1. Al2InN4Sc [Cmmm, orthorhombic], at 1.5 GPa: HSE calculated smallest valence-to-conduction band gap at the same k-point 3.730 eV
2. CoNiTaTi [F-43m, cubic]: GGA-PBEsol cell volume per atom 13.5 A^3/atom
3. sulphur hexafluoride [Im-3m, cubic], at 6 GPa: r²SCAN (remark: doubtful) directionally averaged hole effective mass (harmonic mean) 4.877 m_e
4. CoCu [Pm-3m, cubic]: HSE magnetic moment per atom 1.06 μB/atom
5. As2Ba2CuLi [P-6m2, hexagonal], on the lattice of LiBa2CuP2: HSE calculated smallest valence-to-conduction band gap at the same k-point 1.079 eV
6. monoclinic Ba2BiO6Ta, +1.5% biaxial strain in the (010) plane: GLLB-SC (remark: doubtful) directionally averaged hole effective mass (harmonic mean) 0.482 m_e
7. O6Pb2ScV [P4/mmm, tetragonal]: LDA (remark: doubtful: it includes the strain energy of another functional's geometry) ΔHf -2.34 eV per atom
8. tungsten monophosphide [Fm-3m, cubic]: HSE calculated electronic band gap 0.00 eV; vs experiment: WP (B31, Pnma): band gap = 0 eV (a metal, no gap)
9. Al6MgSc [P4/mmm, tetragonal], +1% biaxial strain in the (001) plane: rev-vdW-DF2 cell volume per atom 17.7 A^3/atom
10. MnRu2Al3 [P4/mmm]: HSE magnetic moment per atom 0.66 μB/atom
11. Mg7Zn [P-6m2, hexagonal], -1% uniaxial strain along [1-100]: BEEF-vdW cell volume per atom 21.6 A^3/atom
12. TiMnSb [P4/nmm], +2.25% shear strain between [001] and [100]: r²SCAN mean nearest-neighbour distance 2.559 Å, shortest center-to-vertex distance in the Sb coordination polyhedron 2.627 Å, longest Sb–neighbour distance in the first coordination sphere 3.110 Å